Calculated properties

negatively charged NV center with a back tin atom in cubic SiC at ¹³C and ²⁹Si abundances of 2.48% and 1.8% by r2SCAN hyperfine tensors in a cluster-correlation expansion -> Ramsey time T2* 0.713 µs, Hahn-echo time T2 1.46 ms